Computed values

Formula & System & Method & Remark & Result \\
\hline
amorphous InGaZnO₄ generated with a cooling rate of 270 K/ps & O atom (bonded to 3 In and 1 Ga; 2.97 Å from the defect) at interstitial H (charge -1; as a hydroxyl; nearest metals Ga at 2.5 Å, Ga at 2.6 Å, Zn at 2.6 Å, In at 2.7 Å and Ga at 2.8 Å) & HSE06 on r2SCAN geometries & such values missed their lab check; a learned potential made the glass; it may ionize in a larger cell; metals trap two of the electrons, and in HSE06 such forms are almost never as stable as charge +1; includes a lasting rearrangement of the glass & ¹⁷O quadrupolar coupling constant C_Q -3.39 MHz \\
amorphous phase of In-Ga-Zn-O with 1:1:2 cation stoichiometry & O atom (bonded to 2 In, 1 Ga and 1 Zn; 2.45 Å from the defect) at an O vacancy holding one H (charge +1; as H on metal; the missing O was bonded to 1 In, 1 Ga and 2 Zn; nearest metals Zn at 1.6 Å, In at 2.0 Å, Ga at 2.5 Å, Zn at 3.1 Å and Zn at 3.3 Å) & HSE06 on r2SCAN geometries & such values missed their lab check; a learned potential made the glass; includes a lasting rearrangement of the glass & ¹⁷O quadrupolar coupling constant C_Q -3.04 MHz \\
amorphous phase of In-Ga-Zn-O with 5:1:6 cation stoichiometry & O atom (bonded to 2 In, 1 Ga and 1 Zn at 1.84 to 2.27 Å), defect-free, melt-quenched sample 3 & HSE06 on r2SCAN geometries & such values missed their lab check; a learned potential made the glass & ¹⁷O quadrupolar coupling constant C_Q 2.67 MHz \\
amorphous ternary oxide containing indium and gallium in a mole ratio of 1 to 5 & O atom (bonded to 1 In and 2 Ga at 1.92 to 2.08 Å), defect-free, melt-quenched sample 2 & HSE06 on r2SCAN geometries & such values missed their lab check; a learned potential made the glass & ¹⁷O quadrupolar coupling constant C_Q 6.22 MHz \\
amorphous In-Zn oxide (In:Zn = 1:1) & O atom (bonded to 4 Zn; 2.94 Å from the defect) at an O vacancy (charge +2; the missing O was bonded to 2 In and 1 Zn; nearest metals In at 2.0 Å, In at 2.1 Å, Zn at 2.8 Å, Zn at 3.3 Å and Zn at 3.5 Å) & DFT (r2SCAN) & such values missed their lab check; a learned potential made the glass & ¹⁷O quadrupolar coupling constant C_Q 2.74 MHz; quadrupole asymmetry parameter η 0.76 \\
amorphous In-Ga-Zn oxide (In:Ga:Zn = 2:1:1) & O atom (bonded to 3 In; 2.70 Å from the defect) at interstitial H (charge -1; as H on metal; nearest metals In at 1.7 Å, In at 2.1 Å, Zn at 2.5 Å, In at 3.2 Å and In at 3.4 Å) & DFT (r2SCAN) & such values missed their lab check; a learned potential made the glass; usually not the lowest form at this charge; includes a lasting rearrangement of the glass & ¹⁷O quadrupolar coupling constant C_Q 4.63 MHz; quadrupole asymmetry parameter η 0.12 \\
amorphous phase of In-Ga-Zn-O with 2:1:3 cation stoichiometry & O atom (bonded to 1 In and 3 Zn at 1.87 to 2.31 Å), defect-free, melt-quenched sample 1 & r2SCAN with semicore states & such values missed their lab check; a learned potential made the glass & ¹⁷O quadrupolar coupling constant C_Q 2.27 MHz \\
amorphous phase of In-Ga-Zn-O with 2:2:1 cation stoichiometry & O atom (bonded to 1 In, 1 Ga and 2 Zn; 2.73 Å from the defect) at interstitial H (charge +1; as a hydroxyl; nearest metals Ga at 2.4 Å, Ga at 2.4 Å, In at 2.9 Å, In at 3.1 Å and Ga at 3.1 Å) & HSE06 on r2SCAN geometries & such values missed their lab check; a learned potential made the glass & ¹⁷O quadrupolar coupling constant C_Q 3.44 MHz \\
amorphous In-Ga-Zn oxide (In:Ga:Zn = 10:1:1) & O atom (bonded to 2 In and 1 Ga; 2.76 Å from the defect) at an O vacancy holding one H (charge +1; as H on metal; the missing O was bonded to 3 In and 1 Zn; nearest metals In at 2.1 Å, In at 2.2 Å, Zn at 2.4 Å, In at 2.8 Å and In at 3.4 Å) & DFT (r2SCAN) & such values missed their lab check; a learned potential made the glass & ¹⁷O quadrupolar coupling constant C_Q 4.33 MHz; quadrupole asymmetry parameter η 0.32 \\